Within r2SCAN+rVV10, Ta2Te3 (20-1) deposited on Au (111) is found to have a work of separation of 0.833 J/m², a shortest distance across of 2.79 Å and a contact potential of -0.424 eV.
MgF2 (100) deposited on AlAs (100) was studied in r2SCAN+rVV10, where its work of separation equals 0.873 J/m², its shortest distance across equals 1.75 Å and its interface dipole equals -1.12 eV.
Within r2SCAN+rVV10, BiO2 (111) deposited on SnSe2 (0001) is found to have a work of separation of 0.404 J/m², a shortest distance across of 1.74 Å and an interface dipole of 0.993 eV.
Within r2SCAN+rVV10, TlErS2 (0001) deposited on Ta3N5 (001) is found to have a work of separation of 0.416 J/m², a shortest distance across of 2.84 Å and an interface dipole of 0.0674 eV.
the Au (001)–C-terminated WC (0001) (tungsten carbide structure) interface was studied in r2SCAN+rVV10, where its work of separation equals 2.70 J/m², its work of adhesion (at most twice the metal's surface energy) equals 2.70 J/m² and its spacing equals 1.64 Å.
Pm-3m HfIr3(100) on Cmcm BaPd(111) was studied in r2SCAN+rVV10, where its work of separation equals 2.63 J/m², its shortest distance across equals 2.63 Å and its contact potential equals 2.50 eV.
Within r2SCAN+rVV10, Cs2Se3 (010) deposited on GaAs (100) is found to have a work of separation of 0.511 J/m², a shortest distance across of 2.44 Å and an interface dipole of -2.24 eV.
Within r2SCAN+rVV10, GaSb (111)A deposited on rhombohedral MoS2 (0001) is found to have a work of separation of 0.361 J/m², a shortest distance across of 3.21 Å and an interface dipole of -0.636 eV.